Simulation summary

Formula; Symmetry; Functional; Volume [A^3/atom]
Y4RhPt6Ge6; No. 229; r2SCAN; 17.9
WSi; No. 62; r2SCAN; 15.0